First-principles data

1. a-Si$_3$N$_4$ slab terminated by NH$_2$ (4.3 nm⁻²) and NH (4.3 nm⁻²), reaction [C11H19O2]* + MoO2Cl2 → Cl* + [C11H19O2]MoO2Cl at a full inhibitor layer of 2,2,6,6-tetramethyl-3,5-heptanedione (enol) (bound by Hthd + NH2* → C11H19O2* + NH3; 1.7 per nm²), less one molecule per cell,, 1.16 nm² cell, gas at 10 Pa: transition-state theory on optB88-vdW//r2SCAN+rVV10 (remark: not checked against measurements; its edge-sharing tetrahedra may be unusually reactive; one patch of a glass that a learned potential made; the reference layer relaxed to a lower form; the slab has a lower form; with estimated vibrations) common logarithm of the forward reaction rate coefficient (per second, from the adsorbed state) at 400 °C -8.2